According to r²SCAN, BaSrZr2O6 (P4/mmm) has an energy of formation of -3.6 eV per atom.
At the HSE level, hexagonal WSi2 (P6222) shows a calculated smallest direct gap of 1.176 eV.
According to GGA-PBE, beta-PtAl (+0.75% (001) biaxial strain) has a density of 12.46 g/cm³, a mean distance to the nearest neighbour of 2.679 Å, a shortest distance from Pt to its first shell of neighbours of 2.679 Å, a longest distance from Pt to its first shell of neighbours of 2.679 Å and a strain normal to the (001) plane of -1.172 %. In the lab, unstrained PtAl (P213) shows a density of 12.8 g/cm³ (X-ray).
According to GGA-PBE, CrFeZnIn (P4mm) (at the lattice parameters of CrFeZnAl) has a net moment of 1.1 μB per atom.
According to PET-MAD-S 1.6 (machine-learned potential), Au<sub>3</sub>Bi (Pmmn) (remark: doubtful: it relaxed to a cell whose proportions differ from the given one's by over 8%) has a volume of 21 Å³ per atom.
According to GGA-PBEsol, TiTaNb2Co8 (R3m) (+3% biaxial strain in the (0001) plane) has a density of states within about 0.4 eV of the Fermi level of 1.542 states/eV per atom, an energy relative to the unstrained cell of 31.24 meV/atom and a mean in-plane stress, positive in tension of 13.25 GPa.
According to GGA-PBE, Ga<sub>3</sub>AsSb<sub>2</sub> (I-4m2) (at the lattice parameters of In<sub>3</sub>AsSb<sub>2</sub>) (remark: without LO-TO splitting) has a top optical phonon of 184 cm⁻¹.
According to MACE-MPA-0 (machine-learned potential), KLiTi<sub>4</sub>O<sub>8</sub> (F-43m) has a lowest optical phonon at the zone centre (negative if imaginary) of 115.7 cm⁻¹.
According to GGA-PBE, a sheet of WSSe (remark: doubtful) has an electron affinity of 3.2 eV.
According to revPBE, GaAlNP (Pmm2) has a density of states at the Fermi level of 0.024 states/eV per atom.
According to r²SCAN, AgIn<sub>3</sub> (Cmmm) has a volume of 23 Å³ per atom.
At the rev-vdW-DF2 level, HfMoN<sub>2</sub> (P-6m2) (at p = 5 GPa) shows a density of states within about 0.2 eV of the Fermi level of 0.304 states/eV per atom and a mean Fermi velocity of 2.403 10⁵ m/s.
At the rev-vdW-DF2 level, NiSbS3 (C2/m) shows a density of 4.769 g/cm³, a mean distance to the nearest neighbour of 2.357 Å, a lattice constant a of 6.648 Å, a lattice constant b of 10.60 Å, a lattice constant c of 5.991 Å and a β of the conventional cell of 114.1 °.
According to GGA-PBE, Pb<sub>2</sub>Sn<sub>4</sub>S<sub>3</sub>Se<sub>3</sub> (P2/m) ((001) plane strained biaxially by +1.6%, remaining dimensions unchanged) has an energy relative to the unstrained cell of 4.738 meV/atom and a mean in-plane stress, positive in tension of 1.695 GPa.
According to LDA, SnSi<sub>7</sub> (R3) (remark: without LO-TO splitting) has a top optical phonon of 475 cm⁻¹.
At the r2SCAN+rVV10 level, GeSb2SeTe3 (R3m) (-2.25% uniaxial strain along [11-20]) shows a calculated band gap of 0.2 eV.
At the PET-OMAD-S (machine-learned potential) level, Mg<sub>2</sub>ZnO<sub>3</sub> (P-3m1) shows a lowest optical phonon at the zone centre (negative if imaginary) of 147.3 cm⁻¹.
According to GGA-PBEsol, MnCo<sub>3</sub>PbGa<sub>3</sub> (R3) (+1% (0001) biaxial strain) (remark: doubtful) has a density of states within about 0.2 eV of the Fermi level of 0.443 states/eV per atom and a spin polarisation near the Fermi level of -20.63 %.
According to GGA-PBE, Ta<sub>3</sub>Nb<sub>3</sub>Ge<sub>2</sub> (R32) has a volume of 17 Å³ per atom.
According to SevenNet-l3i5 (machine-learned potential), Mg2HgO3 (Immm) has a volume of 12 Å³ per atom.
At the r²SCAN level, Zr<sub>2</sub>NiP (P2<sub>1</sub>/m) (+2.4% (001) biaxial strain) shows a density of states within about 0.2 eV of the Fermi level of 0.716 states/eV per atom.
At the r²SCAN level, Hf2GeTiO8 (Pmm2) (on the lattice of Hf2ZrTiO8) shows a calculated band gap of 1.5 eV.
According to RPBE+D3, GeCO<sub>4</sub> (P2<sub>1</sub>) (at the lattice parameters of SiCO<sub>4</sub>) has a calculated smallest direct gap of 3.860 eV.
According to CHGNet 0.3.0 (machine-learned potential), BaPbSn<sub>2</sub>O<sub>6</sub> (Pmm2) (at p = 4 GPa) has a volume of 14 Å³ per atom.